DFT results

CaAs2O6 (P-31m), O vacancy by r2SCAN with HSE06 band edges (remark: further charges may be stable) -> (2+/0) defect level above the top of the valence band 2.94 eV, (2+/0) defect level below the bottom of the conduction band 2.77 eV, acceptor ionization energy (0/−) 4.53 eV, (0/−) defect level below the bottom of the conduction band 1.18 eV, (−/2−) defect level above the top of the valence band 4.96 eV, (−/2−) defect level below the bottom of the conduction band 0.75 eV
monoclinic TeSeO4 (Cc), V_O, 4a (0.5, 0.25, 0.82), allowed μi giving the lowest defect ΔHf by r2SCAN with HSE06 band edges -> defect formation energy E^f for a mid-gap Fermi level 1.13 eV